ordered In$_{0.4}$Ga$_{0.2}$Al$_{0.4}$Sb (Cm, monoclinic) (-4.5% biaxial strain in the (001) plane, other dimensions held) was studied in HSE06@PBE, where its calculated band gap equals 1.1 eV.
zinc-blende CSn (F$\bar{4}$3m, cubic) was studied in r2SCAN, where its calculated band gap equals 1.2 eV.